Computed values

In$_{3}$Ga$_{3}$PSb$_{5}$ (space group Cm, No. 8), cadmium-for-indium substitution ($\mathrm{Cd_{In}}$) (next to 1 P and 3 Sb), 1 out of 9
functional: optB88-vdW
remark: doubtful: it includes the strain energy of another functional's geometry
substitution energy: 0.37 eV

A15 V3Pt (space group Pm-3n), Zr substituting for V, 1 in 24
functional: DFT (PBEsol)
substitution energy: 0.37 eV

Pt$_{5}$NiGe$_{3}$(010) surface (space group Amm2, No. 38), slab thickness = 17.3 Å
functional: HISS
work function: 5.06 eV

CaMg2Al2N4 (space group Cm), neutral Mg vacancy (3-fold site), 27-atom cell
functional: r2SCAN meta-GGA
average nearest-neighbor outward relaxation at the defect site: 0.021 Å
displacement d$_{max}$ of the most displaced host atom: 0.344 Å

ScSnO2 (space group R-3m), (11-20) surface, 6.4 Å film
functional: HSE06 hybrid DFT
EA: 3.43 eV

Cd$_{4}$SnS$_{3}$Te$_{2}$(11$\bar{2}$0) surface (space group R3m, No. 160), slab thickness = 8.3 Å
functional: BEEF-vdW
remark: doubtful: it includes the strain energy of another functional's geometry
surface formation energy: 0.09 J/m²

In3GaAl3P7 (space group Imm2), neutral In-on-Al antisite (site 1 of 3), 28-atom cell, from the pure elements
functional: r2SCAN meta-GGA
defect formation enthalpy ΔH$_{f}$: 0.74 eV

damiaoite (PtIn$_{2}$)
functional: TM
remark: doubtful: the k-mesh, or the interpolation on it, may be too coarse
electronic DOS in a window of about ±0.4 eV centered on the Fermi energy: 0.416 states/eV per atom

TiIr$_{3}$(10$\bar{1}$0) surface (space group P6$_{3}$/mmc, No. 194), slab thickness = 9.5 Å
functional: HSE06 hybrid DFT
remark: doubtful
electronic DOS in a window of about ±0.2 eV centered on the Fermi energy: 0.508 states/eV per atom

HgGeTe (space group P3m1, No. 156)
functional: r²SCAN-L
electronic DOS in a window of about ±0.4 eV centered on the Fermi energy: 0.130 states/eV per atom

Hf$_{3}$Ti$_{7}$Ga$_{3}$Sb$_{3}$ (space group P$\bar{6}$2m, No. 189), neutral gallium antisite on the antimony site ($\mathrm{Ga_{Sb}}$), 32-atom supercell, elemental reference states
functional: TM
remark: doubtful: it includes the strain energy of another functional's geometry
defect formation enthalpy ΔH$_{f}$: 0.38 eV

La$_{2}$Rh$_{4}$InSn$_{3}$ (space group P$\bar{4}$m2, No. 115), neutral native indium interstitial ($\mathrm{In_{i}}$), 30-atom supercell, elemental reference states
functional: MS1
remark: doubtful: it includes the strain energy of another functional's geometry
defect formation enthalpy ΔH$_{f}$: 1.91 eV